Q: What does r2SCAN+rVV10 give for Sr3In4Se5 in P-3m1?
A: The volume is 29.3 Å3/atom.

Q: What does r2SCAN meta-GGA give for the (10-10) surface of Ni2Zn2Ge in P-3m1 (no spin)?
A: The E_surf is 1.51 J m-2.

Q: What does HSE06+D3 give for (NO2)8Ag(PF6)7F6 in Cmmm?
A: The magnetization M is 0.00 Bohr magnetons per atom.

Q: What does r2SCAN meta-GGA give for KZr8Ga2Si4As2 in Cmmm?
A: The elastic shear modulus is 39 GPa and the modulus of elasticity in tension is 103 GPa.